DFT results

O vacancy with added N near the amorphous Al2O3/amorphous InGaZnO4 interface, 2.0 Å into the amorphous Al2O3 from interface 2; TASK (remark: one site in one model; the glass itself may hold the carrier; its depth differs with its charge; the same calculation in HSE06 missed its lab check); ε(+2/+1) − E_VBM, a-InGaZnO4: 0.39 eV; ε(+1/0) − E_VBM, a-InGaZnO4: 0.92 eV
substitutional N on the O site plus added F near the a-SiO2/a-InGaZnO4 heterointerface (interface model 2), 6.4 Å into the amorphous InGaZnO4 from interface 1; HSE06 (remark: one site in one model; a nearby site is lower; a lower state of another sort isn't counted; includes a wider rearrangement of the stack; an unsure charge correction; this method missed its lab check); ε(+4/+3) − E_VBM, a-InGaZnO4: 1.22 eV